DFT results

With HSE06@PBE, we obtain for Hf1 Pt1 S4 (P2/m) (+1.6% uniaxial strain along [001], other dimensions held) (remark: doubtful: the step to a band edge, which was taken from another method's bands, may not hold here) a calculated electronic band gap of 1.27 eV.
With PBE0@PBE, we obtain for Ge1 O8 Si1 Zn4 (I-4) a calculated electronic band gap of 5.04 eV.